Computed values

With the study of doping limits (r2SCAN+rVV10, against HSE06's band edges), we obtain for Mg2Al2S5 (P-3m1, No. 164) an n-type Fermi-level pinning position below the conduction band edge of 0.75 eV and a p-type doping limit relative to the valence band maximum of 0.93 eV. With the study of doping limits (r2SCAN+rVV10, against HSE06's band edges), we obtain for BaGe2P2 (P42mc) an n-type Fermi-level pinning position below the conduction band edge of -0.14 eV and a p-type doping limit relative to the valence band maximum of -0.09 eV. Calculations on Cd2Sn2SbP3 (C2, No. 5) with the study of doping limits (r2SCAN+rVV10, against HSE06's band edges) yield an n-type Fermi-level pinning position below the conduction band edge of -0.31 eV and a p-type doping limit relative to the valence band maximum of 0.07 eV. With the study of doping limits (r2SCAN+rVV10, against HSE06's band edges), we obtain for MgAl2SiN4 (I-42m, No. 121) an n-type Fermi-level pinning position below the conduction band edge of -0.02 eV, a p-type doping limit relative to the valence band maximum of 1.93 eV and a max(n-type doping limit below CBM, p-type doping limit above VBM) of 1.93 eV. Calculations on LaGaTe2 (P2_1/m, No. 11) with the study of doping limits (r2SCAN+rVV10, against HSE06's band edges) yield an n-type Fermi-level pinning position below the conduction band edge of 0.49 eV and a p-type doping limit relative to the valence band maximum of 0.14 eV. Calculations on Ag2HgGeTe2S2 (C2) with the study of doping limits (r2SCAN, against HSE06's band edges) yield an n-type Fermi-level pinning position below the conduction band edge of 0.058 eV and a p-type doping limit relative to the valence band maximum of 0.11 eV. With the study of doping limits (r2SCAN, against HSE06's band edges), we obtain for CuAlTeS (Cc, No. 9) an n-type Fermi-level pinning position below the conduction band edge of 1.351 eV and a p-type doping limit relative to the valence band maximum of -0.06 eV. With the study of doping limits (r2SCAN, against HSE06's band edges), we obtain for ZrGa8C7 (R-3m) an n-type Fermi-level pinning position below the conduction band edge of -0.69 eV and a p-type doping limit relative to the valence band maximum of 0.02 eV. With the study of doping limits (r2SCAN+rVV10, against HSE06's band edges), we obtain for Cd4TeSe3 (Pmm2) an n-type Fermi-level pinning position below the conduction band edge of -0.74 eV, a p-type doping limit relative to the valence band maximum of -0.19 eV and a lesser of the p-type doping limit above EV and the n-type doping limit below EC of -0.74 eV. Calculations on ZrOS (P2_13, No. 198) with the study of doping limits (r2SCAN, against HSE06's band edges) yield an n-type Fermi-level pinning position below the conduction band edge of -0.21 eV and a p-type doping limit relative to the valence band maximum of 0.52 eV. With the study of doping limits (r2SCAN, against HSE06's band edges), we obtain for Cu2Al2TeS3 (C2, No. 5) an n-type Fermi-level pinning position below the conduction band edge of 1.03 eV, a p-type doping limit relative to the valence band maximum of 0.19 eV and a lesser of the p-type doping limit above EV and the n-type doping limit below EC of 0.19 eV. With the study of doping limits (r2SCAN+rVV10, against HSE06's band edges), we obtain for Cd2Si2SbAs3 (C2, No. 5) an n-type Fermi-level pinning position below the conduction band edge of 0.00 eV, a p-type doping limit relative to the valence band maximum of -0.31 eV and a lesser of the p-type doping limit above EV and the n-type doping limit below EC of -0.31 eV. With the study of doping limits (r2SCAN, against HSE06's band edges), we obtain for Ag2TiTeO6 (R3) an n-type Fermi-level pinning position below the conduction band edge of 0.39 eV and a p-type doping limit relative to the valence band maximum of 1.06 eV. Calculations on stannite Ag2CdGeSe4 with the study of doping limits (r2SCAN, against HSE06's band edges) yield an n-type Fermi-level pinning position below the conduction band edge of -0.04 eV and a p-type doping limit relative to the valence band maximum of 0.19 eV. Calculations on Mg6SeS5 (C2/m, No. 12) with the study of doping limits (r2SCAN, against HSE06's band edges) yield an n-type Fermi-level pinning position below the conduction band edge of 0.05 eV and a p-type doping limit relative to the valence band maximum of 0.23 eV. Calculations on Al4(P2S6)3 (C2) with the study of doping limits (r2SCAN+rVV10, against HSE06's band edges) yield an n-type Fermi-level pinning position below the conduction band edge of 1.15 eV and a p-type doping limit relative to the valence band maximum of 0.48 eV. With the study of doping limits (r2SCAN+rVV10, against HSE06's band edges), we obtain for As2Te3 (P2_1/c, No. 14) an n-type Fermi-level pinning position below the conduction band edge of 0.111 eV. Calculations on Pb4Ti3TeO13 (R3m, No. 160) with the study of doping limits (r2SCAN, against HSE06's band edges) yield an n-type Fermi-level pinning position below the conduction band edge of 0.36 eV and a p-type doping limit relative to the valence band maximum of 1.85 eV. Calculations on Ag2CdGeTeS3 (Cm, No. 8) with the study of doping limits (r2SCAN+rVV10, against HSE06's band edges) yield an n-type Fermi-level pinning position below the conduction band edge of 0.37 eV, a p-type doping limit relative to the valence band maximum of 0.12 eV and a lesser of the p-type doping limit above EV and the n-type doping limit below EC of 0.12 eV. Calculations on weberite-type Sm3TaO7 (C222_1, No. 20) with the study of doping limits (r2SCAN, against HSE06's band edges) yield an n-type Fermi-level pinning position below the conduction band edge of 0.77 eV and a p-type doping limit relative to the valence band maximum of 1.23 eV. Calculations on Ag2MgSiTe4 (I-42m, No. 121) with the study of doping limits (r2SCAN, against HSE06's band edges) yield an n-type Fermi-level pinning position below the conduction band edge of 0.89 eV and a p-type doping limit relative to the valence band maximum of 0.05 eV. Calculations on LaZn2PN4 (I-42m, No. 121) with the study of doping limits (r2SCAN, against HSE06's band edges) yield an n-type Fermi-level pinning position below the conduction band edge of 1.07 eV and a p-type doping limit relative to the valence band maximum of 0.27 eV. Calculations on AgHgVO4 (C2) with the study of doping limits (r2SCAN, against HSE06's band edges) yield an n-type Fermi-level pinning position below the conduction band edge of 1.42 eV. Calculations on Mg2P2Se6 (R-3, No. 148) with the study of doping limits (r2SCAN+rVV10, against HSE06's band edges) yield an n-type Fermi-level pinning position below the conduction band edge of 0.87 eV and a p-type doping limit relative to the valence band maximum of 0.19 eV. With the study of doping limits (r2SCAN+rVV10, against HSE06's band edges), we obtain for KLaSiSe4 (P2_1, No. 4) an n-type Fermi-level pinning position below the conduction band edge of 0.85 eV. Calculations on Cu2TeCl2 (P-1, No. 2) with the study of doping limits (r2SCAN+rVV10, against HSE06's band edges) yield an n-type Fermi-level pinning position below the conduction band edge of -0.53 eV. With the study of doping limits (r2SCAN+rVV10, against HSE06's band edges), we obtain for zinc-blende MgSe (F-43m) an n-type Fermi-level pinning position below the conduction band edge of -0.70 eV, a p-type doping limit relative to the valence band maximum of 0.41 eV and a lesser of the p-type doping limit above EV and the n-type doping limit below EC of -0.70 eV. With the study of doping limits (r2SCAN, against HSE06's band edges), we obtain for LaMg2ZnP3 (P6_3/mmc, No. 194) an n-type Fermi-level pinning position below the conduction band edge of -0.40 eV and a p-type doping limit relative to the valence band maximum of 0.27 eV. Calculations on γ-Sr2GeSe4 with the study of doping limits (r2SCAN+rVV10, against HSE06's band edges) yield an n-type Fermi-level pinning position below the conduction band edge of 0.77 eV. With the study of doping limits (r2SCAN+rVV10, against HSE06's band edges), we obtain for InSiS3 (P-31m) an n-type Fermi-level pinning position below the conduction band edge of -0.25 eV. Calculations on beta-Bi2Ti4O11 with the study of doping limits (r2SCAN, against HSE06's band edges) yield an n-type Fermi-level pinning position below the conduction band edge of 0.60 eV and a p-type doping limit relative to the valence band maximum of 1.50 eV. With the study of doping limits (r2SCAN, against HSE06's band edges), we obtain for Ba2YBiO6 (C2/m, No. 12) an n-type Fermi-level pinning position below the conduction band edge of 0.51 eV and a p-type doping limit relative to the valence band maximum of 1.14 eV.